optB88-vdW//rev-vdW-DF2 predicts that MoOCl* → MoCl* + O* on the Mo/N-terminated β-Mo$_2$N(001) surface (remark: this method puts whole depositions too far uphill) has a ΔE of reaction with adsorbates at infinite separation of 1.24 eV.